At the rev-vdW-DF2//r²SCAN+rVV10 level, Mo(CO)6 adsorbed on a full inhibitor layer of butylphosphonic acid (bound by BuPO3H2 → PC4H10O3* + ½ H2; 5.4 per nm²) on clean (110) surface of tungsten (slab cell with a surface area of 1.48 nm²) (remark: not checked against measurements) shows a non-dissociative adsorption energy (negative if bound) of -0.43 eV.
According to HSE06-D3(BJ)//r²SCAN+rVV10, (cyclopentadienyl)tris(dimethylamido)hafnium adsorbed on a full inhibitor layer of acetic acid (bound by AcOH + NH2* → C2H3O2* + NH3; 4.3 per nm²), less one molecule per cell, on amorphous Si3N4, surface groups: 4.3 NH2/nm² + 4.3 NH/nm² (slab cell with a surface area of 1.16 nm²) (remark: not checked against measurements; one patch of a glass that a learned potential made; the slab has a lower form) has a non-dissociative adsorption energy (negative if bound) of -0.92 eV.
According to optB88-vdW//r²SCAN+rVV10, MoO2Cl2 adsorbed on a full inhibitor layer of ethanol (bound by EtOH + OH* → C2H5O* + H2O; 3.4 per nm²), less one molecule per cell, on a-SiO2 (4.1 OH/nm²) (slab cell with a surface area of 1.45 nm²) (remark: not checked against measurements; one patch of a glass that a learned potential made; the slab has a lower form) has a non-dissociative adsorption energy (negative if bound) of -0.73 eV.
According to optB88-vdW//r²SCAN+rVV10, HfCl4 adsorbed on a full inhibitor layer of 1-hexyne (bound by BuCCH → C6H9* + ½ H2; 6.1 per nm²) on bare Cu(111) (1.48 nm² cell) (remark: not checked against measurements) has a non-dissociative adsorption energy (negative if bound) of -0.43 eV.
At the ωB97M-V//r²SCAN+rVV10 level, H2 adsorbed on a-HfO2 with chemisorbed Ru(EtCp) (OH: 6.7 nm⁻², bound through O, formed from Ru(EtCp)2 + O-H* with EtCpH released) (slab cell with a surface area of 1.19 nm²) (remark: not checked against measurements; one patch of a glass that a learned potential made; the adsorbed molecule has a nearly broken bond; the reference surface relaxed to a lower form) shows a non-dissociative adsorption energy (negative if bound) of -0.26 eV.
According to HSE06-D3(BJ)//r²SCAN+rVV10, bis(ethylcyclopentadienyl)ruthenium adsorbed on a full inhibitor layer of aniline (bound by aniline + OH* → C6H6N* + H2O; 4.5 per nm²), less one molecule per cell, on a-Al2O3 (7.2 OH/nm²) (slab cell with a surface area of 1.11 nm²) (remark: not checked against measurements; crowded by its periodic images; one patch of a glass that a learned potential made; the slab has a lower form) has a non-dissociative adsorption energy (negative if bound) of -0.80 eV.
At the RPBE//r²SCAN+rVV10 level, (2,4-dimethylpentadienyl)(ethylcyclopentadienyl)ruthenium adsorbed on bare Ru(0001) (1.01 nm² cell) (remark: not checked against measurements; crowded by its periodic images; the adsorbed molecule has a nearly broken bond) shows a non-dissociative adsorption energy (negative if bound) of 0.59 eV.
At the optB88-vdW//r²SCAN+rVV10 level, H2O adsorbed on a full inhibitor layer of trimethoxy(propyl)silane (bound by Si(nPr)(OMe)3 → SiC5H13O2* + CH2O* + ½ H2; 2.0 per nm²) on clean (110) surface of molybdenum (slab cell with a surface area of 1.54 nm²) (remark: r2SCAN+rVV10 missed its lab check on layers' densities and losses) shows a non-dissociative adsorption energy (negative if bound) of -0.48 eV.
At the RPBE//r²SCAN+rVV10 level, butanoic acid adsorbed on clean (100)-oriented TiN surface (slab cell with a surface area of 1.16 nm²) (remark: not checked against measurements) shows a non-dissociative adsorption energy (negative if bound) of -0.09 eV.